First-principles data

Ge2 Si1 Sn1 in P$\bar{3}$m1
functional: SOGGA
electronic DOS in a window of about ±0.2 eV centered on the Fermi energy: 0.054 states/eV per atom

Ge3 Rh5, (100) thin film, about 14 Å thick
functional: HSE06
electronic DOS in a window of about ±0.2 eV centered on the Fermi energy: 0.419 states/eV per atom

(11$\bar{2}$0) Mn1 Pd1 S2 surface in R$\bar{3}$m, 9.3 Å film
functional: HSE06
electronic DOS in a window of about ±0.2 eV centered on the Fermi energy: 0.231 states/eV per atom
spin polarization around the Fermi energy: 88.14 %
largest local magnetic moment (spin contribution): 4.102 μ_B

BaSrMgIn in F-43m, (110) surface, 5.8 Å film
functional: vdW-DF
electronic DOS in a window of about ±0.2 eV centered on the Fermi energy: 0.877 states/eV per atom

(11$\bar{2}$0) Au1 Co2 Cu1 Sn4 surface in P$\bar{3}$m1, 10.1 Å film
functional: optB88-vdW
electronic DOS in a window of about ±0.2 eV centered on the Fermi energy: 0.714 states/eV per atom

(100) Mo5 Nb2 Ta1 surface in I4/mmm, 6.7 Å film
functional: PBEsol
electronic DOS in a window of about ±0.2 eV centered on the Fermi energy: 1.096 states/eV per atom

(10$\bar{1}$0) Au1 In1 Y1 surface in P$\bar{6}$2m, 6.6 Å film
functional: LDA
remark: doubtful
electronic DOS in a window of about ±0.2 eV centered on the Fermi energy: 1.114 states/eV per atom

(101) Ba1 In5 Y4 surface in P4/mmm, 11.1 Å film
functional: HSE06
remark: doubtful
electronic DOS in a window of about ±0.2 eV centered on the Fermi energy: 0.616 states/eV per atom

Cu4 Sc1 Zr3 in P4/mmm
functional: LDA (VWN)
electronic DOS in a window of about ±0.2 eV centered on the Fermi energy: 1.170 states/eV per atom

Ta6Zn7 in R-3m, (10-11) surface, 8.5 Å film
functional: HSE06
electronic DOS in a window of about ±0.2 eV centered on the Fermi energy: 0.691 states/eV per atom

(110) Co5 Cu1 Ga4 surface in P4/mmm, 8.0 Å film
functional: HSE12s
electronic DOS in a window of about ±0.2 eV centered on the Fermi energy: 0.212 states/eV per atom
spin polarization around the Fermi energy: 4.48 %
largest local magnetic moment (spin contribution): 1.911 μ_B

(10$\bar{1}$0) Cu2 Ni1 surface in P$\bar{3}$m1, 10.8 Å film
functional: HSE12s
electronic DOS in a window of about ±0.2 eV centered on the Fermi energy: 0.333 states/eV per atom